First-principles data

Formula	Symmetry	Case	Method	Remark	Result
NH2- and NH-covered beta-phase Si3N4(0001) (6.0 and 6.0 per nm², respectively)	-	C atom (in C4H10O2Sb; bonded to 3 H and C; one of 2 alike) of the adsorbed product of the step N-H* + Sb(OEt)3 → N-Sb(OEt)2* + EtOH, surface coverage 0.67 nm⁻²	HSE06 ΔSCF on r2SCAN+rVV10 geometries	not checked against measurements; the product may have lower forms; less sure, as electrons probably drifted into a level that the hole pulls down	core-level C 1s binding-energy shift (relative to C bonded to 3 H and C in gaseous Sb(OEt)3) -1.30 eV
alpha-quartz SiO2	P3221	Mg on Si's site next to Zr on Si's site, charge -2, atom: Mg with 4 O at 1.87 to 1.92 Å, part of the defect	r2SCAN ΔSCF	such values missed their lab check, which had only other elements; the frozen core may make Mg's shifts 10 to 20% too large	ΔEB(Mg 2p) relative to Mg_Si (q = -2) 0.15 eV; Mg 2p BE shift due to initial-state effects, relative to the Mg-on-Si defect at q = -2 0.28 eV; final-state screening term in ΔEB(Mg 2p) relative to Mg_Si(q = -2) -0.13 eV
I2* → 2 I* on nickel/silicon-terminated NiSi(111) precovered with 13.0 oxygen atoms per square nanometre	-	1.16 nm² surface supercell	RPBE//rev-vdW-DF2	the layer has a lower arrangement that the search missed; the surface itself rearranges; counts from the reactant's rearranged layer; the top may be too high, as its layer is in a higher form than the reactant's; may include a further rebuilding of the surface; any barrier to entering the layer is left out; only an estimate, as no saddle converged	transition-state energy referenced to the vapour-phase reactant 0.76 eV
polar orthorhombic Hf0.5Zr0.5O2 (space group 29) with cation-site Mg at 6.25% and compensating O vacancies on 3.12% of the O sublattice	-	(001) film, equibiaxial strain -2%, one SQS realization (Hf15Zr15Mg2O62), lowest unconstrained path found for polarization switching in 32 f.u.	DFT-r2SCAN	not checked against measurements	polarization reversal barrier 28.8 meV per formula unit
uncoated TiN(100) substrate	-	ordered monolayer of the thiol C6HF5S (R-SH → RS* + ½ H2, R = pentafluorophenyl), grafting density 3.74 molecules/nm², 2 per simulation cell	rev-vdW-DF2	-	average number of molecule–surface bonds 2 per molecule; mean d(F_mol–Ti_surf) 2.34 angstrom; mean d(S_mol–Ti_surf) 2.44 angstrom
HfO2	Pca21	Mg on Hf's site next to Y on Hf's site, in its lowest form at each charge	DFT-HSE06	the pair may not be bound; its two charges lie on unlike sites or axes; not checked against measurements	E(-/3-) - E_VBM 1.64 eV; ∂(ε(-1/-3) − E_VBM)/∂P 10 meV/GPa; pressure coefficient of EC − ε(-1/-3) -1 meV/GPa
Si(110), with one H on each top Si atom	-	etch step (*Si)(*SiH)2SiH + F2(g) → (*Si)(*SiH)2SiF + HF(g) (F2 replacing H), 1.25 nm² cell	r2SCAN+rVV10	its k-points omit Γ, so the gap may be too wide	highest occupied level of the slab relative to the vacuum level before reaction -5.31 eV; pre-reaction lowest unoccupied energy level of the slab with respect to vacuum -3.23 eV; top of the slab's occupied states relative to vacuum at the end of the step, with any evolved gas removed -5.45 eV; E_LUMO of the reacted slab (E_vac = 0, any gas product removed) -3.37 eV
wurtzite AlN	P63mc	Si on Al's site next to a vacancy of Al, net spin 1 μB at charge -1 and 0 μB at charge -2, in a metastable form at charge -1	DFT-r2SCAN	such values missed their lab check	Franck–Condon relaxation energy in charge state -1 after a vertical transition from charge state -2 0.52 eV; dimensionless Huang–Rhys coupling constant S for the defect relaxing in charge state -1 from its charge -2 geometry 8.6; effective vibrational quantum ħΩ at charge -1 along the generalized coordinate Q between charge states -1 and -2 47 meV; Franck–Condon relaxation energy in charge state -2 after a vertical transition from charge state -1 0.69 eV; dimensionless Huang–Rhys coupling constant S for the defect relaxing in charge state -2 from its charge -1 geometry 11; effective vibrational quantum ħΩ at charge -2 along the generalized coordinate Q between charge states -1 and -2 55 meV
water attack on cluster-modeled InP (In(OH)2(H2O)-PH2) with In-P bond rupture in aqueous solution	-	hydrolyzed in pure water, 6 more waters included explicitly	LC-ωPBE-D3(BJ)/SMD//B3LYP-D4	this method missed its lab check; the metal has fewer neighbors than in many solids, so may react far more easily than its film; the metal may hold too few waters; ωB97M-V's barriers on metals are below measured ones	largest free energy barrier at 25 °C measured from the reactants or any preceding minimum 73.0 kJ/mol; log10 of the per-bond transition state theory rate in s⁻¹ at 25 °C in pure H2O 0.0
BP (F-43m) with C on 6.25% of the B sites (2.7×10²¹ cm⁻³)	-	periodic array of neutral dopants, at the undoped r2SCAN lattice, no spin-orbit coupling	HSE06 on r2SCAN geometries	this method missed its lab check; the Fermi level is uncertain	Fermi energy EF above the valence-band maximum (VBM) 2.308 eV
N2H4(ads) → NH2NH(ads) + H(ads) on acetylacetonate-covered Mo(110) (2.3 ligands/nm²)	-	1.75 nm² cell, acac: acetylacetonate	RPBE//rev-vdW-DF2	the layer has a lower arrangement that the search missed; the clean surface's cell may differ in width	ΔETS relative to the clean surface (gas-phase reference for both) 0.61 eV
TiO2:In,H (rutile, 1 In_Ti + 1 H_i in 16 f.u.)	-	minimum-energy configuration among those tried, relaxed to σ = 0, SG P1, ideal rutile axes a ≤ b, one domain, 0 K, constant strain	r2SCAN+rVV10 with PBEsol's Born charges and ε∞	this method missed its lab check; the rutile cell can't hold a distortion that may lower it; the cell is polar, so this may be a frozen ferroelectric's response; undoped rutile TiO2 comes out much too soft	lowest principal static k-value 140; intermediate principal static dielectric constant 164; maximum principal static relative permittivity 321